Q: What does r2SCAN+rVV10 give for an Ag interstitial (Ag_i) in ordered Mg1.5Hg0.5SnSe4 (C2/m) (remark: may include the filling of a band)?
A: The binding energy of one added Ag atom is -0.01 eV.

Task: estimate the r2SCAN result for an Ag interstitial (Ag_i) in AlWP3O12 (R-3) (remark: may include the filling of a band).
Answer: binding energy of one added Ag atom -0.52 eV